Task: estimate the r²SCAN on HSE06 geometries result for the Ti_Al–Ge_Al center in aluminium nitride (charge -1, spin 1/2, about Cs symmetry, nucleus: Al with 4 N at 1.88 to 1.90 Å, 3.05 Å from the atom with the most spin, mean of 2 alike) (remark: the isotropic part lacks core polarization).
Answer: isotropic component of the aluminum-27 hyperfine interaction 10.9 MHz and b(²⁷Al) = (A_∥ − A_iso)/2 -0.40 MHz

Q: What does HSE06 hybrid DFT give for the La_Al–C_Al center in α-aluminum(III) oxide (R-3c) (charge +2, spin 1/2, about C1 symmetry, nucleus: Al with 6 O at 1.80 to 1.98 Å, 1.85 Å from the atom with the most spin) (remark: the isotropic part lacks core polarization)?
A: The isotropic component of the aluminum-27 hyperfine interaction is -26.7 MHz and the b(²⁷Al) = (A_∥ − A_iso)/2 is -0.59 MHz.